First-principles data

| Compound | Case | Method | Remark | Core-level Si 2p binding-energy shift (relative to the mean line inside the Si without the defect) [eV] |
|---|---|---|---|---|
| (001)Si/SiO₂ structure (model no. 3) | Si atom (bonded to 3 Si at 2.31 to 2.38 Å; 0.0 Å from the defect's centre; 0.7 Å into the Si from the interface) at a Si dangling bond (backed by three Si, a centre of the Pb family) (charge -1; 0.7 Å into the Si from the interface) in a stack | r2SCAN ΔSCF on HSE06 geometries | atoms' shifts narrowly missed their lab check; one small model of the interface; the frozen core made Si's shifts 12% too large in test molecules | -1.51 |